## tetragonal aluminum arsenate (#82), +3% biaxial strain in the (001) plane
MS-PBEl results
total energy per atom referenced to zero strain: 2.808 meV per atom
average in-plane normal stress (+ tensile, − compressive): 1.095 GPa

## Ca2La4Sn2CN (I4/mmm)
r²SCAN results
V/N: 26.6 Å³ per atom

## monoclinic In5Ge (#10)
LDA results
electronic density of states near the Fermi level (within about 0.4 eV): 0.433 states/eV per atom

## rhombohedral LaSc2Ga2N5 (#166)
PBEsol results
softest optical mode frequency at q = 0 (negative if unstable): 13.95 1/cm

## monoclinic SrPb2O2Br2 (#12)
r²SCAN results
remark: doubtful
mh* (harmonic average over directions): 3.054 m_0

## tetragonal SrCaLa2Au (#123), on the lattice of SrCaLa2Rh
r²SCAN results
c-axis resistivity scaling figure of merit (ρ0λ): 19.13 10⁻¹⁶ Ω m²

## tetragonal AuZn (#129), on the lattice of AuAl
LDA (VWN) results
electronic density of states near the Fermi level (within about 0.4 eV): 0.336 states/eV per atom

## rhombohedral Lu2AsBi (#166), +1.2% biaxial strain in the (0001) plane
CHGNet 0.3.0 (machine-learned potential) results
V/N: 26.5 Å³ per atom

## tetragonal MgAg2Cu (#139), -2.4% biaxial strain in the (110) plane
LDA results
electronic density of states near the Fermi level (within about 0.2 eV): 0.285 states/eV per atom
⟨vF⟩: 12.06 10⁵ m/s
total energy per atom referenced to zero strain: 9.209 meV per atom
average in-plane normal stress (+ tensile, − compressive): -4.254 GPa

## tetragonal Na2HgSnSe4 (#82)
r²SCAN results
V/N: 30.9 Å³ per atom

## rhombohedral NbV2C2 (#166)
LDA results
electronic density of states near the Fermi level (within about 0.2 eV): 0.503 states/eV per atom

## orthorhombic VSn (#65)
HSEsol results
electronic density of states near the Fermi level (within about 0.4 eV): 0.470 states/eV per atom

## cubic MgY3S (#221)
SCAN+rVV10 results
formation energy: -0.88 eV atom⁻¹

## trigonal ordered Mg0.75Zn0.25O (#156), +0.75% biaxial strain in the (0001) plane
rigid-ion Morse (force field) results
total energy per atom referenced to zero strain: 0.830 meV per atom
average in-plane normal stress (+ tensile, − compressive): 1.463 GPa

## tetragonal ordered Ba0.25Sr0.75S (#123)
r²SCAN results
remark: without LO-TO splitting
maximum zone-center phonon frequency (no LO-TO splitting): 256 1/cm

## tetragonal ordered Cd0.5Hg0.5S (#115), at 8 GPa
optB88-vdW results
computed lowest direct bandgap: 0.462 eV